First-principles data

The reaction O-H* + Hf(NMe2)4 → O-Hf(NMe2)3* + HNMe2 (Hf(NMe2)4 = tetrakis(dimethylamido)hafnium) at a full inhibitor layer of pinacolborane (bound by HBpin + H* → BC6H12O2* + H2; 3.3 per nm²), less one molecule per cell, on a-HfO₂ (6.7 OH/nm²) (1.19 nm² supercell) was studied in rev-vdW-DF2//r2SCAN+rVV10 (remark: not checked against measurements; a surface atom is drawn up, over an unknown barrier; an unconfirmed saddle; one patch of a glass that a learned potential made), where its transition-state level, with the zero of energy at the separated reactants equals 2.09 eV, its activation barrier from the adsorbed state equals 2.92 eV and its shift of the transition-state energy by the inhibitor, inhibited less uninhibited surface, each at its best site equals 3.76 eV.